Relaxed structures from a DFT study of an O vacancy near the interface of Al2O3 on Al0.25Ga0.75N(0001)

They can include metastable forms and reference structures, such as a clean host or a free molecule. Learned potentials proposed many of the starting structures, and made any amorphous part.

A reaction's end (Al71Ga56H6N75O78, charge +2), relaxed in r2SCAN:
286
Lattice="11.4785 0 0 -0.4415 11.47 0 -0.3357 -0.4538 23.5157" pbc="T T T"
N 3.511 0.89 0.037
N 5.598 3.158 0.027
N 2.543 3.997 0.134
N 6.952 8.561 0.135
N 0.378 1.684 0.214
N 8.766 2.363 0.169
N 10.999 4.789 0.164
N 4.715 6.303 0.204
N 3.943 9.329 0.218
N 0.83 10.131 0.159
N 6.557 0.146 0.303
N 1.752 7.088 0.278
N 10.076 7.841 0.256
N 9.148 10.896 0.305
Al 5.194 1.446 0.749
Ga 7.375 3.685 0.692
Ga 6.56 6.718 0.732
Ga 2.201 2.181 0.759
Ga 10.513 3 0.796
Ga 4.338 4.462 0.771
Ga 9.594 5.993 0.772
Al 5.67 9.815 0.842
Ga 2.609 10.64 0.821
Al 8.308 0.683 0.887
Ga 1.262 5.261 0.85
Al 3.497 7.581 0.859
Ga 0.382 8.353 0.878
Ga 8.7 9.07 0.879
Ga 10.962 11.362 0.867
N 5.189 1.383 2.674
N 2.168 2.163 2.718
N 10.531 2.964 2.725
N 7.417 3.719 2.665
N 4.332 4.481 2.718
N 9.62 6.012 2.724
N 6.545 6.779 2.686
N 3.409 7.558 2.734
N 5.674 9.872 2.72
N 8.254 0.664 2.754
N 1.259 5.303 2.78
N 0.403 8.301 2.798
N 8.74 9.077 2.786
N 2.575 10.665 2.753
N 10.954 11.373 2.782
Al 6.516 0.165 3.341
Ga 5.655 3.187 3.325
Ga 4.771 6.276 3.344
Al 3.461 0.931 3.363
Ga 0.381 1.698 3.389
Ga 8.747 2.46 3.361
Ga 2.567 3.971 3.364
Ga 10.959 4.75 3.386
Ga 7.849 5.495 3.352
Al 1.698 7.044 3.395
Ga 10.077 7.795 3.386
Ga 6.967 8.559 3.389
Ga 3.889 9.353 3.37
Ga 0.821 10.111 3.417
Ga 9.169 10.874 3.409
N 6.53 0.165 5.235
N 3.417 0.892 5.267
N 0.324 1.718 5.331
N 8.791 2.466 5.309
N 5.657 3.206 5.274
N 2.555 3.971 5.305
N 10.933 4.702 5.337
N 7.821 5.536 5.297
N 4.807 6.307 5.296
N 1.674 7.031 5.281
N 10.042 7.83 5.327
N 6.999 8.549 5.336
N 3.852 9.378 5.306
N 9.178 10.826 5.348
N 0.836 10.119 5.351
Ga 8.29 0.67 5.929
Ga 5.191 1.421 5.908
Ga 7.425 3.726 5.919
Ga 4.332 4.5 5.895
Ga 9.613 6.019 5.924
Al 6.539 6.796 5.905
Ga 3.44 7.571 5.923
Ga 0.355 8.319 5.946
Al 8.74 9.074 5.933
Ga 5.646 9.856 5.919
Al 2.563 10.624 5.935
Ga -0.082 -0.09 5.969
Ga 2.111 2.187 5.962
Al 10.51 2.954 5.953
Ga 1.23 5.25 5.957
N 4.276 4.488 7.833
N 6.537 6.799 7.789
N 8.755 9.089 7.824
N 2.574 10.598 7.829
N -0.053 -0.058 7.921
N 8.289 0.7 7.882
N 5.172 1.438 7.855
N 2.067 2.222 7.934
N 10.501 2.9 7.861
N 7.445 3.693 7.868
N 1.255 5.218 7.928
N 9.622 6.006 7.861
N 3.435 7.613 7.871
N 0.352 8.308 7.889
N 5.59 9.866 7.862
Ga 5.635 3.23 8.441
Ga 4.762 6.292 8.413
Ga 6.964 8.608 8.439
Ga 6.51 0.181 8.504
Ga 3.408 0.912 8.509
Al 0.335 1.684 8.539
Al 8.752 2.441 8.465
Al 2.577 3.967 8.484
Ga 10.911 4.715 8.506
Ga 7.843 5.517 8.462
Ga 1.68 7.042 8.513
Ga 10.061 7.787 8.503
Al 3.86 9.367 8.475
Ga 0.814 10.088 8.536
Ga 9.197 10.879 8.494
N 4.761 6.274 10.331
N 8.776 2.458 10.351
N 5.606 3.267 10.379
N 2.647 3.98 10.401
N 7.811 5.532 10.409
N 10.059 7.758 10.449
N 6.933 8.686 10.373
N 3.85 9.4 10.372
N 9.213 10.882 10.438
N 6.465 0.191 10.468
N 3.38 0.879 10.48
N 0.307 1.68 10.491
N 10.872 4.692 10.479
N 1.683 7.016 10.493
N 0.85 10.042 10.501
Ga 7.409 3.713 10.91
Ga 1.224 5.19 10.912
Ga 6.496 6.853 10.945
Ga 5.136 1.505 11.023
Ga 2.096 2.215 11.036
Al 10.457 2.926 11.035
Al 4.381 4.56 10.983
Ga 3.485 7.584 10.977
Ga 8.741 9.105 10.975
Al 5.59 9.894 10.989
Ga 8.281 0.674 11.069
Ga 0.335 8.256 11.137
Al 2.552 10.592 11.11
Ga -0.063 -0.184 11.164
Ga 9.537 6.009 11.156
H 8.312 0.678 12.605
O 4.726 4.765 12.746
O 6.553 7.31 12.72
O 5.306 9.877 12.729
O 4.766 2.02 12.849
O 7.353 3.392 12.755
O 1.108 4.972 12.76
O 3.812 7.443 12.796
O 9.031 8.969 12.804
O 10.424 2.972 12.872
O 2.575 10.791 12.913
O 1.905 2.387 12.975
O 8.992 6.12 12.991
O -0.26 10.739 12.979
O 0.21 7.896 13.05
Al 8.109 7.656 13.525
Al 5.699 3.41 13.601
Al 0.566 3.463 13.629
Al 8.783 2.883 13.739
Al 5.268 8.261 13.68
Al 3.941 5.997 13.827
Al 0.827 6.394 13.787
Al 4.153 10.712 13.827
Al 10.54 9.227 13.894
Al 3.355 2.15 13.973
Al 1.129 11.169 14.172
O 8.683 1.328 14.634
O -0.373 5.563 14.738
O 2.364 6.162 14.718
O 6.891 8.57 14.722
O 5.529 0.388 14.813
O 4.132 3.557 14.826
Al 9.32 5.743 14.756
O 5.063 6.753 14.929
O 4.185 9.284 14.87
O 3.08 0.699 15.008
O 0.418 0.845 15.015
O 9.454 7.63 14.978
O 6.666 2.94 15.088
O 9.039 3.997 15.05
O 0.71 9.68 15.136
O 9.442 10.209 15.077
Al 10.15 0.456 15.231
Al 7.021 1.117 15.413
O 0.802 3.395 15.379
O 7.513 5.881 15.578
Al 7.939 9.579 15.761
Al 6.444 7.256 15.999
Al 7.499 4.155 16.168
Al 4.49 0.742 16.339
Al -0.152 4.771 16.362
O 7.252 11.046 16.374
Al 0.532 1.94 16.519
Al 2.321 6.302 16.494
Al 4.38 3.86 16.561
Al 3.962 9.009 16.556
O 10.312 1.208 16.799
Al 9.454 7.491 16.835
O 2.435 8.077 16.784
Al 0.914 9.098 16.763
O 9.746 5.737 16.898
O 6.124 1.348 17.032
O 7.857 8.265 16.97
O 3.817 2.274 17.105
O 5.953 4.41 17.242
O 0.785 5.996 17.169
O 5.245 7.941 17.249
O 3.334 5.108 17.311
O 10.702 8.705 17.26
O 3.921 10.65 17.303
O -0.256 3.37 17.521
O 8.474 3.674 17.658
Al 7.147 0.295 17.895
Al 9.606 2.355 17.923
O 1.507 1.351 17.975
O 1.495 9.817 18.364
Al 9.055 5.168 18.56
O 8.464 1.086 18.664
Al 3.238 2.231 18.759
O 9.152 7.043 18.897
Al 10.343 9.28 18.913
Al 5.887 4.515 19.041
Al 5.051 7.59 18.976
Al 1.543 -0.038 19.096
O 5.899 10.71 19.082
O 2.106 3.588 19.183
Al 3.017 5.167 19.245
H 8.271 7.32 19.207
O 8.722 9.991 19.216
Al 4.07 10.585 19.197
O -0.602 10.945 19.204
Al 0.28 3.344 19.296
O 4.71 5.912 19.324
O 3.726 8.756 19.305
O 10.678 4.879 19.395
Al 9.854 0.396 19.541
O 3.381 0.536 19.453
O 10.546 2.058 19.471
O 4.781 3.172 19.539
O 1.883 6.548 19.466
Al 1.9 8.371 19.477
O 0.024 8.155 19.65
O 7.533 4.986 19.691
Al 0.085 6.395 19.673
Al 7.124 9.629 19.696
O 6.565 7.982 19.815
O 1.564 -0.206 21.069
O 0.572 3.532 21.188
O 3.05 5.009 21.186
O 3.974 10.57 21.193
O 9.311 0.495 21.273
O 6.921 2.552 21.288
O 1.921 8.71 21.289
O 10.901 6.241 21.424
O 3.42 2.214 21.454
Al 5.162 2.924 21.46
O 9.142 3.661 21.473
Al 7.473 4.415 21.473
O 5.685 4.704 21.458
H 8.21 7.232 21.52
O 7.254 9.716 21.468
Al 3.193 0.418 21.592
O 4.79 7.608 21.553
O 10.194 9.267 21.567
Al 8.505 2.006 21.82
Al 2.24 3.552 21.777
Al 10.678 4.45 21.81
Al 6.585 8.07 21.76
Al 0.525 9.738 21.81
Al 4.427 5.855 21.861
Al 3.598 8.954 21.864
Al 9.823 7.519 21.958
Al 8.804 10.37 22.011
H 0.047 1.207 22.708
H 6.236 -0.345 22.794
H 1.369 6.638 22.774
N 7.553 5.009 23.449

A reaction's end (Al71Ga56H6N75O78, charge +2), relaxed in HSE06:
286
Lattice="11.4785 0 0 -0.4415 11.47 0 -0.3357 -0.4538 23.5157" pbc="T T T"
N 3.476 0.885 0.014
N 5.568 3.167 0.013
N 2.521 4.002 0.125
N 10.965 4.798 0.123
N 0.79 10.093 0.066
N 0.352 1.679 0.197
N 8.739 2.38 0.153
N 4.689 6.301 0.198
N 6.921 8.574 0.167
N 6.53 0.157 0.309
N 1.726 7.087 0.278
N 10.019 7.837 0.304
N 3.936 9.337 0.251
N 9.097 10.911 0.308
Al 5.153 1.444 0.735
Ga 2.175 2.18 0.739
Ga 7.338 3.663 0.733
Ga 10.498 3.006 0.777
Ga 4.304 4.464 0.772
Ga 1.229 5.263 0.831
Ga 9.578 5.987 0.792
Ga 6.516 6.739 0.763
Ga 2.551 10.629 0.778
Ga 10.945 11.34 0.813
Al 8.28 0.701 0.893
Al 3.469 7.585 0.863
Ga 0.352 8.354 0.864
Ga 8.665 9.092 0.906
Al 5.648 9.832 0.874
N 5.165 1.389 2.664
N 2.147 2.167 2.701
N 10.511 2.968 2.71
N 7.391 3.717 2.683
N 4.312 4.485 2.716
N 9.597 6.007 2.736
N 6.521 6.785 2.703
N 3.391 7.56 2.736
N 5.655 9.881 2.743
N 2.542 10.666 2.723
N 10.935 11.368 2.745
N 8.233 0.676 2.757
N 1.235 5.303 2.766
N 0.38 8.303 2.789
N 8.715 9.084 2.806
Al 6.495 0.176 3.346
Al 3.434 0.928 3.346
Ga 5.625 3.186 3.332
Ga 0.361 1.692 3.366
Ga 8.734 2.464 3.366
Ga 2.544 3.972 3.356
Ga 10.942 4.747 3.388
Ga 7.826 5.499 3.362
Ga 4.747 6.279 3.353
Al 1.675 7.045 3.387
Ga 10.058 7.798 3.387
Ga 6.946 8.567 3.407
Ga 3.859 9.364 3.36
Ga 0.797 10.114 3.405
Ga 9.156 10.883 3.404
N 6.518 0.173 5.238
N 3.402 0.894 5.253
N 0.309 1.718 5.312
N 8.779 2.471 5.31
N 5.642 3.209 5.275
N 2.542 3.973 5.297
N 10.922 4.705 5.336
N 7.807 5.538 5.302
N 4.794 6.31 5.3
N 1.661 7.034 5.276
N 10.03 7.831 5.327
N 6.984 8.553 5.347
N 3.837 9.384 5.299
N 0.82 10.123 5.341
N 9.168 10.833 5.344
Ga 8.281 0.675 5.93
Ga 5.173 1.423 5.906
Ga 2.094 2.188 5.949
Al 10.501 2.955 5.949
Ga 7.412 3.728 5.922
Ga 4.318 4.503 5.894
Ga 9.6 6.021 5.926
Al 6.527 6.799 5.912
Ga 3.427 7.578 5.918
Ga 0.343 8.324 5.941
Al 8.731 9.079 5.933
Ga 5.63 9.863 5.917
Al 2.547 10.628 5.927
Ga 11.385 -0.085 5.967
Ga 1.22 5.251 5.953
N 4.273 4.492 7.829
N 6.535 6.802 7.794
N 8.753 9.095 7.824
N 2.567 10.604 7.823
N -0.057 -0.054 7.918
N 8.286 0.704 7.882
N 5.162 1.442 7.851
N 2.059 2.224 7.92
N 10.498 2.903 7.855
N 7.439 3.697 7.867
N 1.252 5.223 7.923
N 9.617 6.008 7.861
N 3.434 7.619 7.865
N 0.348 8.313 7.885
N 5.588 9.872 7.86
Ga 5.629 3.232 8.44
Ga 4.759 6.296 8.413
Ga 6.962 8.613 8.437
Ga 6.503 0.189 8.501
Ga 3.398 0.918 8.506
Al 0.33 1.688 8.539
Al 8.75 2.447 8.461
Al 2.574 3.967 8.475
Ga 10.908 4.715 8.502
Ga 7.841 5.519 8.468
Ga 1.681 7.051 8.504
Ga 10.057 7.79 8.503
Al 3.858 9.376 8.467
Ga 0.811 10.093 8.534
Ga 9.195 10.883 8.498
N 8.779 2.47 10.344
N 4.771 6.277 10.331
N 5.61 3.268 10.376
N 2.657 3.977 10.385
N 7.813 5.532 10.416
N 10.063 7.757 10.45
N 6.943 8.692 10.37
N 3.857 9.413 10.364
N 9.218 10.883 10.444
N 6.467 0.204 10.462
N 3.373 0.89 10.475
N 0.306 1.682 10.489
N 10.879 4.697 10.473
N 1.697 7.026 10.479
N 0.854 10.044 10.5
Ga 7.408 3.713 10.92
Ga 1.239 5.196 10.879
Ga 5.129 1.51 11.018
Ga 2.089 2.227 11.049
Al 10.461 2.932 11.035
Al 4.388 4.559 10.977
Ga 6.506 6.861 10.953
Ga 3.499 7.596 10.964
Ga 8.751 9.107 10.988
Al 5.601 9.904 10.975
Ga 8.286 0.687 11.054
Ga 0.343 8.255 11.129
Al 2.558 10.602 11.106
Ga -0.055 -0.18 11.17
Ga 9.542 6.006 11.159
H 8.333 0.723 12.595
O 4.748 4.761 12.744
O 1.166 4.982 12.712
O 6.609 7.334 12.724
O 5.351 9.896 12.719
O 4.75 2.018 12.844
O 7.346 3.369 12.762
O 3.888 7.477 12.77
O 9.078 8.962 12.816
O 10.415 2.98 12.87
O 2.605 10.8 12.909
O 1.88 2.412 12.98
O 9.007 6.101 13.007
O 0.236 7.882 13.042
O -0.231 10.743 12.986
Al 8.171 7.644 13.537
Al 5.696 3.386 13.614
Al 0.535 3.545 13.644
Al 8.776 2.852 13.742
Al 5.332 8.284 13.674
Al 3.999 6.033 13.786
Al 0.842 6.373 13.757
Al 4.186 10.723 13.809
Al 10.592 9.216 13.908
Al 3.333 2.155 13.965
Al 1.15 11.168 14.183
O 8.69 1.29 14.632
O -0.354 5.37 14.593
O 2.411 6.175 14.636
O 6.972 8.546 14.75
O 5.543 0.396 14.808
O 4.139 3.537 14.825
Al 9.342 5.696 14.779
O 5.098 6.769 14.927
O 4.262 9.302 14.856
O 3.092 0.705 15.006
O 9.57 7.595 14.984
O 0.434 0.798 15.075
O 6.668 2.92 15.108
O 9.019 3.947 15.072
O 0.767 9.661 15.118
O 9.496 10.188 15.109
Al 10.162 0.442 15.257
Al 7.04 1.089 15.421
O 0.852 3.348 15.389
O 7.527 5.848 15.589
Al 8.017 9.536 15.806
Al 6.504 7.24 15.995
Al 7.497 4.138 16.189
Al 4.511 0.748 16.331
Al -0.075 4.733 16.294
Al 2.376 6.347 16.398
O 7.283 11 16.38
Al 0.537 1.929 16.539
Al 4.041 9.028 16.536
Al 4.346 3.854 16.552
O 2.53 8.097 16.738
O 10.298 1.266 16.795
O 9.795 5.701 16.782
Al 1.01 9.108 16.751
O 0.784 6.098 16.906
Al 9.634 7.484 16.858
O 6.151 1.308 17.038
O 7.99 8.202 16.997
O 3.829 2.267 17.123
O 5.323 7.957 17.242
O 5.918 4.394 17.256
O 3.287 5.114 17.282
O 10.831 8.739 17.291
O 3.95 10.656 17.294
O -0.236 3.406 17.533
O 8.477 3.751 17.744
Al 7.166 0.24 17.897
Al 9.596 2.389 17.944
O 1.511 1.361 18.013
O 1.559 9.812 18.358
Al 9.238 5.256 18.466
O 8.454 1.102 18.649
Al 3.204 2.215 18.761
O 9.692 7.066 18.86
Al 5.037 7.589 18.946
Al 10.321 9.25 18.929
Al 5.768 4.524 19.029
Al 1.529 -0.072 19.096
O 5.922 10.624 19.061
O -0.627 10.951 19.149
O 2.1 3.603 19.19
Al 2.872 5.24 19.21
O 8.709 9.998 19.199
Al 4.08 10.575 19.188
Al 0.278 3.348 19.317
O 4.614 5.926 19.291
O 3.743 8.747 19.284
O 1.68 6.598 19.365
Al 9.837 0.39 19.523
O 3.389 0.529 19.462
O 10.529 2.066 19.477
O 10.709 4.856 19.472
Al 1.931 8.392 19.52
O 4.788 3.14 19.564
O 7.497 5.275 19.596
H 7.316 6.236 19.726
Al -0.176 6.591 19.672
Al 7.144 9.51 19.652
O 6.556 7.87 19.824
O 0.092 8.435 19.943
O 1.565 -0.316 21.013
O 0.548 3.517 21.208
O 2.995 5.057 21.163
O 3.987 10.57 21.192
O 9.252 0.505 21.254
O 6.898 2.617 21.301
O 2.026 8.63 21.334
O 3.38 2.213 21.444
Al 5.121 2.924 21.442
O 5.677 4.756 21.393
O 10.784 6.305 21.437
O 7.205 9.677 21.432
O 9.072 3.724 21.451
Al 3.159 0.388 21.558
H 8.094 7.137 21.584
O 4.787 7.611 21.575
O 10.033 9.248 21.619
Al 0.472 9.562 21.642
Al 7.417 4.411 21.672
Al 10.646 4.493 21.738
Al 8.486 2.028 21.8
Al 2.216 3.568 21.765
Al 6.547 8.065 21.8
Al 4.382 5.874 21.857
Al 3.634 8.974 21.909
Al 9.694 7.535 22.018
Al 8.716 10.386 22.012
H 0.028 1.21 22.694
H 6.205 -0.351 22.803
H 1.365 6.655 22.776
N 7.503 5.006 23.513

A reaction's end (Al71Ga56H6N75O78, charge +2), relaxed in HSE06:
286
Lattice="11.4785 0 0 -0.4415 11.47 0 -0.3357 -0.4538 23.5157" pbc="T T T"
N 3.509 0.89 0.039
N 5.594 3.16 0.031
N 2.541 3.997 0.131
N 6.949 8.563 0.137
N 0.377 1.683 0.222
N 8.764 2.363 0.176
N 10.996 4.788 0.169
N 4.712 6.303 0.206
N 3.94 9.331 0.219
N 0.831 10.131 0.164
N 6.553 0.146 0.309
N 1.749 7.089 0.286
N 10.075 7.843 0.264
N 9.146 10.898 0.306
Ga 7.372 3.686 0.694
Ga 6.557 6.721 0.732
Al 5.19 1.447 0.751
Ga 2.2 2.182 0.76
Ga 10.511 2.998 0.802
Ga 4.333 4.463 0.771
Ga 9.591 5.993 0.774
Al 5.667 9.816 0.846
Ga 2.609 10.642 0.823
Al 8.305 0.683 0.892
Ga 1.262 5.261 0.852
Al 3.496 7.582 0.863
Ga 0.382 8.354 0.884
Ga 8.697 9.074 0.88
Ga 10.96 11.362 0.87
N 5.187 1.385 2.676
N 2.166 2.165 2.719
N 10.528 2.965 2.73
N 7.414 3.719 2.667
N 4.33 4.482 2.718
N 9.617 6.013 2.725
N 6.543 6.78 2.686
N 3.409 7.56 2.738
N 5.672 9.871 2.724
N 8.253 0.664 2.757
N 1.258 5.302 2.782
N 0.401 8.303 2.803
N 8.738 9.077 2.787
N 2.573 10.666 2.755
N 10.952 11.372 2.785
Al 6.513 0.165 3.341
Ga 5.652 3.188 3.325
Ga 4.77 6.277 3.344
Al 3.459 0.932 3.364
Ga 0.379 1.698 3.39
Ga 8.744 2.461 3.361
Ga 2.567 3.972 3.367
Ga 10.956 4.751 3.387
Ga 7.846 5.497 3.352
Al 1.696 7.044 3.397
Ga 10.074 7.796 3.388
Ga 6.966 8.559 3.39
Ga 3.886 9.356 3.371
Ga 0.82 10.113 3.42
Ga 9.167 10.873 3.411
N 6.529 0.166 5.235
N 3.415 0.894 5.268
N 0.322 1.718 5.331
N 8.788 2.467 5.31
N 5.655 3.207 5.274
N 2.554 3.971 5.306
N 10.932 4.705 5.338
N 7.819 5.537 5.296
N 4.806 6.307 5.296
N 1.673 7.032 5.283
N 10.041 7.83 5.328
N 6.997 8.55 5.336
N 3.851 9.379 5.306
N 9.177 10.827 5.349
N 0.834 10.121 5.353
Ga 8.29 0.671 5.928
Ga 5.189 1.421 5.906
Ga 7.423 3.727 5.918
Ga 4.331 4.501 5.895
Ga 9.61 6.02 5.925
Al 6.538 6.797 5.905
Ga 3.439 7.572 5.922
Ga 0.354 8.32 5.945
Al 8.739 9.074 5.933
Ga 5.644 9.858 5.917
Al 2.562 10.625 5.933
Ga -0.083 -0.088 5.971
Ga 2.108 2.189 5.962
Al 10.508 2.955 5.951
Ga 1.229 5.249 5.956
N 4.275 4.49 7.832
N 6.535 6.8 7.789
N 8.753 9.092 7.824
N 2.573 10.6 7.828
N -0.053 -0.057 7.922
N 8.288 0.701 7.88
N 5.17 1.44 7.853
N 2.066 2.223 7.932
N 10.501 2.902 7.858
N 7.442 3.696 7.866
N 1.253 5.22 7.927
N 9.621 6.007 7.86
N 3.435 7.613 7.87
N 0.352 8.309 7.888
N 5.59 9.868 7.86
Ga 5.632 3.23 8.439
Ga 4.761 6.293 8.413
Ga 6.962 8.609 8.436
Ga 6.508 0.183 8.502
Ga 3.406 0.913 8.506
Al 0.333 1.686 8.538
Al 8.751 2.444 8.458
Al 2.575 3.969 8.482
Ga 10.91 4.715 8.503
Ga 7.843 5.518 8.46
Ga 1.68 7.044 8.511
Ga 10.06 7.789 8.5
Al 3.86 9.369 8.469
Ga 0.814 10.089 8.534
Ga 9.196 10.882 8.493
N 8.775 2.465 10.342
N 4.762 6.274 10.331
N 5.604 3.267 10.376
N 2.646 3.98 10.398
N 7.808 5.534 10.406
N 10.059 7.759 10.445
N 6.933 8.689 10.369
N 3.849 9.402 10.366
N 9.213 10.883 10.437
N 6.465 0.195 10.464
N 3.378 0.882 10.475
N 0.306 1.681 10.49
N 10.871 4.697 10.474
N 1.684 7.017 10.489
N 0.85 10.041 10.498
Ga 7.406 3.715 10.907
Ga 1.224 5.191 10.906
Ga 6.496 6.857 10.944
Ga 5.133 1.506 11.017
Ga 2.095 2.217 11.035
Al 10.456 2.93 11.028
Al 4.38 4.559 10.981
Ga 3.486 7.586 10.97
Ga 8.742 9.106 10.974
Al 5.588 9.898 10.983
Ga 8.283 0.682 11.055
Ga 0.335 8.255 11.133
Al 2.552 10.594 11.104
Ga -0.061 -0.183 11.16
Ga 9.534 6.011 11.152
H 8.325 0.712 12.597
O 7.345 3.387 12.749
O 4.719 4.76 12.749
O 6.561 7.322 12.715
O 5.301 9.886 12.723
O 4.763 2.014 12.842
O 1.104 4.971 12.752
O 3.827 7.453 12.785
O 9.04 8.966 12.802
O 10.419 2.973 12.864
O 2.575 10.791 12.907
O 1.907 2.392 12.975
O 8.991 6.124 12.989
O 0.214 7.891 13.046
O -0.253 10.736 12.976
Al 8.116 7.657 13.525
Al 5.694 3.397 13.6
Al 0.559 3.467 13.624
Al 8.774 2.878 13.733
Al 5.277 8.273 13.674
Al 3.955 6.014 13.813
Al 0.827 6.387 13.782
Al 4.149 10.718 13.826
Al 10.549 9.226 13.889
Al 3.357 2.137 13.968
Al 1.13 11.157 14.172
O 8.69 1.324 14.629
O -0.374 5.546 14.721
O 2.375 6.16 14.697
O 6.901 8.573 14.716
O 5.534 0.389 14.809
O 4.144 3.528 14.83
Al 9.32 5.741 14.753
O 5.069 6.766 14.922
O 4.195 9.291 14.867
O 3.092 0.682 14.998
O 0.428 0.831 15.024
O 9.027 3.999 15.037
O 9.454 7.625 14.979
O 6.676 2.933 15.081
O 0.708 9.667 15.133
O 9.453 10.208 15.072
Al 10.157 0.454 15.228
Al 7.028 1.112 15.407
O 0.788 3.384 15.374
O 7.513 5.883 15.592
Al 7.955 9.575 15.752
Al 6.45 7.264 15.992
Al 7.501 4.152 16.162
Al 4.501 0.735 16.335
Al -0.147 4.767 16.351
O 7.265 11.042 16.363
Al 0.533 1.937 16.519
Al 2.337 6.295 16.474
Al 3.968 9.007 16.55
Al 4.386 3.842 16.562
O 10.319 1.213 16.791
Al 9.449 7.479 16.835
O 2.445 8.072 16.77
Al 0.915 9.075 16.754
O 9.754 5.727 16.887
O 6.134 1.334 17.024
O 7.861 8.27 16.964
O 3.824 2.258 17.111
O 0.797 5.999 17.127
O 5.954 4.392 17.244
O 5.25 7.94 17.248
O 3.337 5.097 17.304
O 10.703 8.691 17.263
O 3.924 10.643 17.303
O -0.248 3.371 17.521
O 8.48 3.669 17.651
Al 7.157 0.281 17.884
Al 9.613 2.352 17.918
O 1.51 1.352 17.98
O 1.481 9.801 18.359
Al 9.057 5.156 18.55
O 8.474 1.075 18.653
Al 3.233 2.225 18.759
O 9.142 7.019 18.876
Al 10.357 9.291 18.905
Al 5.883 4.511 19.04
Al 5.05 7.592 18.975
Al 1.549 -0.044 19.091
O 5.907 10.701 19.074
O 2.107 3.585 19.191
Al 3.013 5.166 19.24
H 8.274 7.303 19.199
O 8.734 9.983 19.231
Al 4.074 10.579 19.194
O -0.599 10.955 19.202
Al 0.279 3.348 19.294
O 4.706 5.913 19.318
O 3.721 8.752 19.305
O 10.68 4.883 19.391
Al 9.856 0.401 19.546
O 3.379 0.527 19.45
O 10.542 2.064 19.468
O 4.778 3.173 19.545
O 1.863 6.543 19.459
Al 1.894 8.366 19.48
O 7.529 4.97 19.689
Al 0.07 6.398 19.695
O 0.011 8.156 19.666
Al 7.132 9.625 19.698
O 6.559 7.985 19.824
O 1.568 -0.216 21.068
O 0.57 3.542 21.187
O 3.05 5.012 21.183
O 3.972 10.567 21.191
O 9.305 0.5 21.274
O 6.916 2.557 21.298
O 1.919 8.704 21.29
O 10.883 6.238 21.431
O 3.418 2.21 21.454
Al 5.157 2.93 21.462
O 9.138 3.659 21.482
Al 7.468 4.411 21.473
O 5.682 4.707 21.461
H 8.211 7.24 21.519
O 7.253 9.719 21.47
Al 3.192 0.413 21.591
O 4.786 7.609 21.557
O 10.196 9.271 21.584
Al 8.498 2.008 21.829
Al 2.24 3.553 21.771
Al 10.672 4.447 21.817
Al 6.576 8.08 21.764
Al 0.528 9.735 21.815
Al 4.424 5.856 21.863
Al 3.595 8.954 21.864
Al 9.819 7.527 21.969
Al 8.802 10.372 22.01
H 0.044 1.207 22.719
H 6.234 -0.347 22.803
H 1.372 6.641 22.784
N 7.549 5.01 23.455
